{"formula": "CaZnAsBr", "sg": "R3m, no. 160", "xc": "MACE-MPA-0 (machine-learned potential)", "remark": "doubtful: it relaxed to a cell whose proportions differ from the given one's by over 8%", "ΔEf [eV/atom]": -0.65}
{"formula": "AuAlBr4", "sg": "R-3m, no. 166", "xc": "PBE+D3", "ΔEf [eV/atom]": -0.51}
{"formula": "MnCoNi6", "sg": "P4/mmm, no. 123", "xc": "PBEsol", "ΔEf [eV/atom]": -0.03}
{"formula": "MoCrB2", "sg": "I41md", "xc": "PBE", "ΔEf [eV/atom]": -0.49}
{"formula": "Pb2NbTiO6", "sg": "P4/mmm", "xc": "MACE-MPA-0 (machine-learned potential)", "ΔEf [eV/atom]": -2.26}
{"formula": "CaPtZnGa", "sg": "R3m, no. 160", "xc": "PET-OMAD-S (machine-learned potential)", "ΔEf [eV/atom]": -0.62}
{"formula": "SrSiSb2", "sg": "P3m1", "xc": "PBEsol", "ΔEf [eV/atom]": 0.05}
{"formula": "La2RuAlO6", "sg": "I4/m", "xc": "r2SCAN", "remark": "doubtful: it includes the strain energy of another functional's geometry", "ΔEf [eV/atom]": -3.02}